Within r2SCAN on HSE06 geometries, a vacancy of O in ZrSiO4 (I41/amd) (charge -1, spin 1/2, about Cs symmetry, nucleus: Zr with 7 O at 2.11 to 2.29 Å, 3.56 Å from the atom with the most spin) (remark: hardly checked against measurements for such a metal; much of the isotropic part may be the PAW potential's error; the isotropic part is numerically unsure by about 3 MHz; the orbital term is left out, and may be large; the isotropic part lacks core polarization; in a test radical the isotropic part was over 25% off the all-electron value) is found to have an isotropic ⁹¹Zr hyperfine coupling a of 11.5 MHz.
gaseous SiHCl2⁺ (singlet, cation of: dichlorosilyl radical) was studied in ωB97X-D3(BJ), where its Si-H distance equals 1.462 Å, its Si-Cl distance (center to ligand) equals 1.942 Å, its Cl-Si-Cl angle equals 121 degrees and its Cl-Si-H angle equals 120 degrees.
Within HSE06 on r2SCAN geometries, an In atom (neighbours O at 2.13, 2.15, 2.16, 2.18, 2.19 and 2.50 Å; nearest metal Zn at 2.98 Å; 4.76 Å from the defect) at an O vacancy (charge +1; the missing O was bonded to 1 In and 2 Zn; nearest metals Zn at 1.7 Å, In at 1.9 Å, Zn at 2.3 Å, In at 3.3 Å and Zn at 3.3 Å) in amorphous InGaZnO4 cooled from the melt at 270 K/ps (remark: not checked against measurements; a learned potential made the glass; it may ionize in a larger cell; this method's Ga and In couplings were 30 to 70% too small in two measured radicals; the isotropic part lacks core polarization; this form is never the stable one in HSE06) is found to have an isotropic ¹¹⁵In hyperfine coupling of 119 MHz, a principal ¹¹⁵In hyperfine value (smallest in size) of 116 MHz, a principal ¹¹⁵In hyperfine value (middle in size) of 116 MHz and a principal ¹¹⁵In hyperfine value (largest in size) of 124 MHz.
Within r2SCAN, an interstitial O2 molecule in amorphous In-Ga-Zn oxide (In:Ga:Zn = 1:1:2) (charge -2, as a peroxide ion, with O bonded to Zn at 2.13 Å, In at 2.31 Å, and O bonded to Ga at 1.97 Å, Zn at 2.07 Å) (remark: a learned potential made the glass) is found to have a O-O bond length of 1.486 Å, a highest harmonic wavenumber of the defect's atoms, with the host held of 861 cm-1 and a mean Bader charge of that O of -0.71 e.
an isolated pair of neutral Sr and Re atoms (lowest electronic state found, spin-unrestricted) was studied in scalar-relativistic r2SCAN, where its net number of unpaired spins (0.8 Å apart) equals 1, its net number of unpaired spins (0.9 Å apart) equals 1, its net number of unpaired spins (1 Å apart) equals 1, its net number of unpaired spins (1.1 Å apart) equals 1, its net number of unpaired spins (1.2 Å apart) equals 1 and its net number of unpaired spins (1.3 Å apart) equals 1.
Within transition-state theory on optB88-vdW//r2SCAN+rVV10, RuO4 adsorbed on a full inhibitor layer of HCOOH (bound by HCOOH → CHO2* + ½ H2; 6.7 per nm²), less one molecule per cell, on clean (111) facet of Cu (in-plane cell area 1.48 nm²) (remark: not checked against measurements; with estimated vibrations) is found to have a Arrhenius activation energy of molecular desorption (250 °C) of 1.90 eV, a log10 of the rate constant of molecular desorption in s⁻¹ (150 °C) of -5.7, a log10 of the rate constant of molecular desorption in s⁻¹ (250 °C) of -1.3 and a log10 of the rate constant of molecular desorption in s⁻¹ (350 °C) of 1.6.
Ir(CH2CHCH2)2(a) → Ir(CH2CHCH2)(a) + CH2CHCH2(a) on the iridium (111) surface was studied in rev-vdW-DF2 (remark: this method missed its lab check; the saddle is mainly another motion than the bond's breaking), where its activation barrier from the adsorbed reactant equals 0.59 eV.
Within PBE0-D3(BJ)//ωB97X-D3(BJ), the gas-phase abstraction RhCl3 + SiCl3 → RhCl2 + SiCl4 (remark: the same calculation in ωB97M-V missed its lab check on transition metals' reaction enthalpies; a ground state's spin is unsure) is found to have a reaction enthalpy at 298 K of -252.8 kJ/mol.
the reaction RuO(dmbd)* → RuO* + dmbd* on Ru(10-11) (dmbd: 2,3-dimethylbutadiene) was studied in rev-vdW-DF2 (remark: this method missed its lab check; the barrier may be far too high, as the path may not begin at the reactant's lowest pose; an earlier saddle may be higher; only an estimate, as no saddle converged), where its activation barrier from the adsorbed reactant equals 1.40 eV.
wurtzite-structure AlN containing 16.7 at.% magnesium and 16.7 at.% titanium relative to total cations ((0001) thin film under +3% biaxial strain, one quasirandom Al32Mg8Ti8N48 supercell) was studied in r2SCAN+rVV10, where its density equals 3.243 g/cm³, its effective polar phonon frequency (perpendicular to c) equals 592 cm-1 and its effective polar phonon frequency (along c) equals 490 cm-1.
Within RPBE//rev-vdW-DF2, the reaction Al(CH3CH(CH2)CH3)2(Cp)* → Al(CH3CH(CH2)CH3)2* + (Cp)* on Al-terminated RuAl(100) (remark: no saddle, and the path may rise further) is found to have an energy of the proposed path's top relative to the gas-phase reactant of 0.16 eV.
Within PBE0-D3(BJ), the gas-phase reaction AlBr3(NHMe2) → AlBr3 + HNMe2 (remark: this method missed its lab check) is found to have a bond dissociation enthalpy at 298 K of 176.4 kJ/mol and a reaction entropy at 298 K and 1 bar of 168 J/(mol K).
Within transition-state theory on r2SCAN+rVV10, the reaction [CH3S]* + MoCl5 → Cl* + [CH3S]MoCl4 at a full inhibitor layer of methanethiol (bound by MeSH → CH3S* + ½ H2; 7.8 per nm²) on bare Mo(110) (1.54 nm² cell, gas at 10 Pa) (remark: not checked against measurements; each molecule is taken to wait as the bound ion; from a constrained structure, not a true saddle; with estimated vibrations) is found to have a log10 of the reaction probability per collision (400 °C) of -0.1.
Within rev-vdW-DF2, Zr3Si (P42/n) is found to have a shortest Si-Zr distance of 2.746 Å and a shortest Zr-Zr distance of 2.964 Å.
A Zn atom (neighbours O at 1.91, 1.98, 2.02 and 2.04 Å; nearest metal Zn at 2.99 Å; 3.75 Å from the defect) at interstitial H (charge +1; as a hydroxyl; nearest metals Zn at 2.4 Å, In at 2.5 Å, In at 2.8 Å, In at 3.0 Å and In at 3.1 Å) in amorphous mixed oxide of indium, gallium and zinc in the atomic proportions 5:1:3 was studied in HSE06 on r2SCAN geometries (remark: such values missed their lab check; a learned potential made the glass), where its quadrupole coupling C_Q of ⁶⁷Zn equals 37.6 MHz and its field-gradient asymmetry η equals 0.47.
a stack of α-In2Se3-type In2S3 (fourfold side up), α-In2Se3-type In2S3 (fourfold side down) and α-In2Se3-type In2S3 (fourfold side down) (bottom to top) in AcBbA BaAcB AbBcA stacking (sites labeled bottom to top, uppercase for anions and lowercase for cations) was studied in optB86b-vdW (remark: not checked against measurements), where its lattice constant (fixed at the lone layer's) equals 3.882 Å.